Computed values

Calculations on SnPb<sub>2</sub>S<sub>2</sub>Te (11-20) (P-3m1) (thickness t = 4.3 Å) with LAK yield an electron affinity of 3.21 eV. With HSE, we obtain for a Te-on-Sb substitution (TeSb) in ordered AlP<sub>0.125</sub>As<sub>0.75</sub>Sb<sub>0.125</sub> (Pmm2) (1 out of 4) (remark: doubtful: it includes the strain energy of another functional's geometry) a substitution energy of 0.31 eV. With GGA-PBEsol, we obtain for a neutral Sb interstitial (Sb<sub>i</sub>) in AuBa<sub>2</sub>Sb (P4/mmm) (relative to the pure elements, supercell of 32 atoms) a formation energy of 0.48 eV. Calculations on As substituting for Te in stannite Cu2HgSiTe4 (I-42m) (1 in 16) with GGA-PBEsol yield a substitution energy of 0.43 eV. Calculations on W<sub>2</sub>B<sub>3</sub> (0 1 0) (Imm2) (thickness t = 12.3 Å) with GGA-PBEsol yield a density of states within about 0.2 eV of the Fermi level of 0.411 states/eV per atom. Calculations on NbGe<sub>2</sub> (P3<sub>2</sub>12) with HISS yield a density of states within about 0.4 eV of the Fermi level of 0.273 states/eV per atom. With optB88-vdW, we obtain for a neutral Sr vacancy (12-fold site) in Sr6RhGa2 (P31m) (27-atom cell) a density of states within about 0.4 eV of the Fermi level of 0.765 states/eV per atom. With SevenNet-0 (machine-learned potential), we obtain for Fe<sub>3</sub>RuTi<sub>4</sub> (1 1 0) (P4/mmm) (thickness t = 4.2 Å) a surface energy of 1.67 J/m2. Calculations on Fe substituting for Mn in TiVCrMn (P4mm) (1 in 8) with r²SCAN yield a density of states within about 0.4 eV of the Fermi level of 1.051 states/eV per atom. With HSE, we obtain for a neutral Mo vacancy (site 3 of 3) in Hf2TiMo3N6 (P1) (36-atom cell) a density of states within about 0.4 eV of the Fermi level of 0.234 states/eV per atom. Calculations on Te substituting for Se in Bi2O2Se (I4/mmm) (12.5% Te) with HSE yield a lattice constant a of 3.888 Å, a lattice constant c of 12.31 Å, a mean distance from the doped site to its 20 nearest neighbours of 3.573 Å and a change in volume per atom of 1.207 %. Calculations on Ga<sub>2</sub>Rh<sub>2</sub>Y (1 0 0) (P4/nmm) (thickness t = 6.3 Å) with r²SCAN yield a work function of 4.25 eV. With HSE, we obtain for NbTiSc<sub>2</sub>Ge<sub>2</sub> (0 0 1) (P-4m2) (thickness t = 14.6 Å) a work function of 2.82 eV. Calculations on a Ta-on-Hf substitution (TaHf) in AlB2-type HfB<sub>2</sub> (1 out of 8) with HISS yield a density of states within about 0.4 eV of the Fermi level of 0.114 states/eV per atom. With HSE, we obtain for Cl substituting for S (site 1 of 3) in Cu2CdSiS4 (Pmn21) (1 in 16) (remark: doubtful: it includes the strain energy of another functional's geometry) a substitution energy of 1.94 eV. With r²SCAN, we obtain for Be<sub>2</sub>SrP<sub>2</sub> (1 0 0) (I4/mmm) (thickness t = 9.1 Å) a calculated smallest direct gap of 0.473 eV.